formula & method & result \\
\hline
Cd incorporated into Ga32In4N36 & VASP (HSE06 on PBE+U geometries) & log10 of the hole capture coefficient -6.34 cm³/s; radiative electron capture coefficient 0.431 10⁻¹³ cm³/s \\
Be in Al26Ga10N36 & HSE06 multiphonon capture (equal parabolas, linear coupling) plus radiative capture & log10 of the hole capture coefficient -4.62 cm³/s \\